When HfNb$_2$Mo (P4/mmm) (shear strain of +4.5% between the [001] and [100] directions) is calculated with HSE06 hybrid DFT, the theoretical band gap E$_g$ is 0.0 eV.
When delta′-NbN (P63/mmc) (+1.6% uniaxial strain along [0001], other dimensions held) is calculated with r2SCAN meta-GGA, the mean distance to the closest neighbouring atom is 2.225 Å, the shortest center-to-vertex distance in the N coordination polyhedron is 2.225 Å and the d$_{max}$ from N to its first coordination shell is 2.225 Å.
We ran DFT (PBEsol) on VPbO$_2$ (R$\bar{3}$m) (uniaxial [11$\bar{2}$0] strain of +1%) and found that its magnetic moment per atom is 0.4 μ_B/atom.
We ran DFT-LDA on La$_2$Ag$_3$Cu (Cm) (remark: doubtful: it includes the strain energy of another functional's geometry) and found that its E$_f$ is -0.2 eV/atom.
When Na$_2$HfBr$_6$ (C2/m) is calculated with r2SCAN meta-GGA, the average of the 5 shortest interatomic distances from the Na site is 2.998 Å.
When MgHgTe$_2$ (I$\bar{4}$2d) is calculated with PET-OMAD-S (machine-learned potential), the G$_H$ is 8.20 GPa, the Young's modulus E in the Hill approximation is 22.92 GPa, the elastic stiffness c11 is 42.57 GPa, the elastic stiffness c12 is 34.69 GPa, the elastic stiffness c13 is 34.01 GPa and the elastic stiffness c33 is 42.99 GPa.
When Cs3Au3P2 (R-3m) (+2.25% uniaxial strain along [11-20], other dimensions held) is calculated with DD-PBE0, the theoretical minimum direct band gap is 2.046 eV.
We ran PET-MAD-S 1.6 (machine-learned potential) on Sn$_2$SiGe (Imm2) and found that its speed of sound (longitudinal, polycrystalline) is 4.338 km s⁻¹, its polycrystalline transverse sound velocity is 2.461 km s⁻¹ and its Debye temperature (elastic) is 267.9 K.
When Zr$_3$VN$_4$ (Pmm2) is calculated with mBEEF (remark: doubtful: it includes the strain energy of another functional's geometry), the E$_f$ is -1.5 eV/atom.
When InAl$_3$As$_4$ (Amm2) is calculated with TASK, the theoretical minimum direct band gap is 2.228 eV.
We ran LDA+SOC on InSi$_2$ (R$\bar{3}$m) (at the lattice parameters of InGa$_2$) and found that its density of electronic states g(E) within roughly 0.2 eV on either side of the Fermi level is 0.461 states/eV per atom and its average band velocity magnitude at E$_F$ is 7.894 10⁵ m/s.
We ran rev-vdW-DF2 on Ca$_2$Ge$_2$Te$_3$Se (Pm) and found that its average electron effective mass is 0.20 mₑ.
We ran DFT (PBEsol) on W$_3$TaSi$_2$C$_6$ (P3m1) and found that its V/N is 12 Å³ per atom.
We ran PET-OMat-S (machine-learned potential) on BaCu$_2$O$_2$ (I4$_1$/amd) (shear strain of +4.5% between the [100] and [001] directions) and found that its lowest q = 0 optical phonon frequency ν$_{opt}$ (minus sign if imaginary) is 50.53 cm^-1.
When NbPdCu$_4$ (F$\bar{4}$3m) is calculated with r2SCAN meta-GGA, the electrical resistivity at 300 K is 49 μΩ·cm.
We ran DFT (PBEsol) on CaGaAlS4 (P4/nbm) (remark: without LO-TO splitting) and found that its highest-frequency Γ mode without LO–TO splitting is 487 cm^-1.
When VNb2W3 (P4/mmm) is calculated with SCAN+rVV10, the V/N is 16 Å³ per atom.
When Ca2SnSiAs4 (I-4) is calculated with HSE06 hybrid DFT, the E$_f$ is -0.6 eV/atom.
We ran AM05 on Ga$_3$AlAsSbP$_2$ (Pmm2) (remark: doubtful) and found that its orientationally averaged effective hole mass (harmonic average) is 0.302 mₑ.
We ran DFT (PBEsol) on InYAl (P6$_3$/mmc) and found that its lowest q = 0 optical phonon frequency ν$_{opt}$ (minus sign if imaginary) is 53.91 cm^-1.
We ran r2SCAN+rVV10 on RhBiSe (P213) and found that its theoretical minimum direct band gap is 0.808 eV.
We ran HSE12+SOC on SrAuZn$_3$ (Fmm2) and found that its V/N is 21 Å³ per atom.
We ran MACE-MPA-0 (machine-learned potential) on BaLaTe$_2$ (P4/mmm) and found that its lowest q = 0 optical phonon frequency ν$_{opt}$ (minus sign if imaginary) is 45.76 cm^-1.
We ran DFT (PBEsol) on LiAgAl2Te2Se2 (C2) and found that its one-third of the trace of the high-frequency dielectric tensor is 6.925 and its static refractive index n(0) averaged over directions is 2.632.
When BaSr (Cmmm) is calculated with HSE06 hybrid DFT, the theoretical band gap E$_g$ is 0.0 eV.
We ran r2SCAN+D3(BJ) on As$_4$Se$_3$ (R$\bar{3}$m) and found that its V/N is 23 Å³ per atom.
We ran r2SCAN meta-GGA on CaCuTeF (P4/nmm) (biaxial ε$_∥$ = +0.75%, (001) plane) and found that its theoretical minimum direct band gap is 2.217 eV.
We ran DFT (PBEsol) on Ba$_3$Lu$_2$O$_6$ (I4/mmm) and found that its compression modulus is 97 GPa.
We ran HSE06 hybrid DFT on AlGaPSb (Pmc21) and found that its excess enthalpy over a mechanical mixture of Pmc21 Al$_2$PSb and Pmc21 Ga$_2$PSb is 5.194 meV/atom and its orientationally averaged effective hole mass (harmonic average) is 0.247 mₑ.
When KMg$_4$As$_3$ (R$\bar{3}$m) is calculated with PET-MAD-S 1.6 (machine-learned potential), the G$_H$ is 26.00 GPa, the Young's modulus E in the Hill approximation is 62.37 GPa, the elastic stiffness c11 is 88.63 GPa, the elastic stiffness c12 is 29.64 GPa, the elastic stiffness c13 is 13.79 GPa and the elastic stiffness c33 is 43.90 GPa.
When Nb2V2Au3 (P3m1) is calculated with WC (remark: not the ground state), the magnetic moment per atom is 0.2 μ_B/atom.
When In$_3$AlAs$_4$ (R3m) (at the lattice parameters of In$_3$AlP$_4$) is calculated with HSE06 hybrid DFT, the theoretical band gap E$_g$ is 1.4 eV.